Crystal; Symmetry; System; Functional; Remark; Result
(110)-oriented thortveitite-type Co2As2O7 surface; -; 14.9 Å thick film; DFT-r2SCAN; doubtful: the cells may differ in a second way, such as a distortion that only some of them made, so their differences needn't come from the stated change; conduction band minimum below the vacuum level 4.5 eV
Hg2PoTe; P4/mmm, No. 123; silver-on-polonium substitution (Ag(Po)), site fraction 1/8; DFT-r2SCAN; -; "lattice parameter a 4.350 Å; unit cell dimension c 6.149 Å; mean dopant-site bond length (CN = 6) 2.975 Å; relative change in volume per atom -1.139 %"
Co2PtPdSi2; P4mm, No. 99; iron-on-cobalt substitution (Fe(Co)), 25% Fe doping; DFT (LDA); -; "density of electronic states g(E) within roughly 0.4 eV on either side of the Fermi level 0.686 states/eV per atom; degree of spin polarisation around E_F -48.84 %; total magnetization of the cell 3.345 μB; largest local magnetic moment (spin contribution) 2.015 μB"
(11-20)-oriented BaCuBi surface; P-6m2, No. 187; 6.9 Å thick film; HISS; -; valence band maximum below the vacuum level 3.6 eV
InAu7Ge2; I4/mmm; (100) surface, 8.7 Å film; optPBE-vdW; -; calculated band gap 0.0 eV
Nb5SeO; Cmmm, No. 65; -; rVV10; -; density of electronic states g(E) within roughly 0.4 eV on either side of the Fermi level 0.757 states/eV per atom
(001)-oriented VOF surface; P41212, No. 92; 12.1 Å thick film; r2SCAN+D3(BJ); -; net magnetization 0.7 μ_B/atom
Ba2Ca4Bi3F2; I4/mmm, No. 139; neutral bismuth-site vacancy (V(Bi)) (8-fold site), calculated in a cell of 33 atoms; DFT-r2SCAN; -; "average nearest-neighbor outward relaxation at the defect site -0.077 Å; largest host-atom relaxation distance 0.131 Å"
AgCrO3F; C2/m, No. 12; 2D sheet, 2-layer slab; rVV10; -; conduction band minimum below the vacuum level 6.2 eV
W2V2S7Se; P3m1, No. 156; -; rVV10; -; "density of electronic states g(E) within roughly 0.4 eV on either side of the Fermi level 0.242 states/eV per atom; degree of spin polarisation around E_F -28.90 %; largest local magnetic moment (spin contribution) 0.783 μB"
Mg2AuGa2; C2/m, No. 12; aluminum-on-magnesium substitution (Al(Mg)) (9-fold site), site fraction 1/12; DFT-HSE06; doubtful: it includes the strain energy of another functional's geometry; substitutional energy 0.6 eV
MgVRu2; P4/mmm; neutral Mg-on-V antisite, 32-atom cell; DFT-PBEsol; -; density of electronic states g(E) within roughly 0.4 eV on either side of the Fermi level 0.804 states/eV per atom